First-principles data

Formula, Space group, Method, Remark, Calculated energy gap [eV]
ordered Ba0.5Sr0.5As, "P-6m2, hexagonal", GGA-PBEsol, doubtful: the gap is so narrow that the bands may be crossed or inverted, 0.05
Ra4TeSeF4, "Cmmm, orthorhombic", sX-LDA, -, 3.16
Ga2Al3BN2As4, "Cm, monoclinic", HSE06, -, 0.00
ordered ZnS0.75Te0.25, "Cm, monoclinic", evGW0@r2SCAN, -, 2.37